With r2SCAN+rVV10, we obtain for iPrOH adsorbed on Si(110), with one H on each top Si atom (molecular adsorption, coverage 0.80 nm⁻²) a net Bader charge on the adsorbate of -0.01 e and a vacuum level shift on adsorption of -0.09 eV.
With rev-vdW-DF2, we obtain for Rh(CH2CHCH2) adsorbed on Rh(111) precovered with 11.9 O per nm² (1.01 nm² cell) (remark: the layer rearranges into a higher form than its reference, and a lower one may exist) a net Bader charge on the adsorbate of 0.62 e, a work function change on adsorption of -1.29 eV and a highest harmonic wavenumber of the adsorbate of 3116 cm-1.
With rev-vdW-DF2, we obtain for H2O adsorbed on Ru(0001) precovered with 1.3 PhEt per nm² (1.59 nm² cell, PhEt: ethylbenzene) a net Bader charge on the adsorbate of -0.02 e, a work function change on adsorption of -0.07 eV and a highest harmonic wavenumber of the adsorbate of 3475 cm-1.
With r2SCAN+rVV10, we obtain for AlCl3 adsorbed on bare α-Al2O3(1-102) (coverage 0.82 per nm², intact) a net Bader charge on the adsorbate of 0.01 e and a vacuum level shift on adsorption of 0.64 eV.
Calculations on CH₃NC on Mo(110) with rev-vdW-DF2 yield a net Bader charge on the adsorbate of -1.18 e, a work function change on adsorption (one adsorbate per 1.12 nm²) of -0.44 eV and a highest harmonic wavenumber of the adsorbate of 3028 cm-1.
Calculations on RuCp2 adsorbed on chlorinated monoclinic HfO2(-111), with 2.3 terminal Cl and 6.9 bridging Cl per nm² (molecular adsorption, coverage 0.76 nm⁻²) with r2SCAN+rVV10 yield a net Bader charge on the adsorbate of 0.02 e and a vacuum level shift on adsorption of -0.13 eV.
Calculations on MeOH adsorbed on α-cristobalite SiO2(101) with 4.9 Si-CH3 per nm² (molecular adsorption, coverage 0.61 nm⁻²) with r2SCAN+rVV10 yield a net Bader charge on the adsorbate of -0.01 e and a vacuum level shift on adsorption of 0.04 eV.
Calculations on Mo(cyclo[CCHCHCHCHCH]) adsorbed on Si-terminated Mo3Si(110) with rev-vdW-DF2 yield a net Bader charge on the adsorbate of -0.38 e, a work function change on adsorption (one adsorbate per 1.35 nm²) of -0.59 eV and a highest harmonic wavenumber of the adsorbate of 3116 cm-1.
With r2SCAN+rVV10, we obtain for NH₃ on Ir(111) precovered with 0.25 ML O in fcc sites, (2×2) cell (molecular adsorption, coverage 0.98 nm⁻²) a net Bader charge on the adsorbate of 0.25 e and a work function change on adsorption of -0.95 eV.
With rev-vdW-DF2, we obtain for cyclo[CH(SiI₂)CHCHCHCH] on Si-terminated C54 TiSi₂(111) a net Bader charge on the adsorbate of -0.40 e, a work function change on adsorption (one adsorbate per 1.36 nm²) of 0.04 eV and a highest harmonic wavenumber of the adsorbate of 3139 cm-1.
With r2SCAN+rVV10, we obtain for 1,2,4-triazole adsorbed on bare TiN(100) (coverage 0.86 per nm², intact) a net Bader charge on the adsorbate of -0.03 e and a work function change on adsorption of -0.02 eV.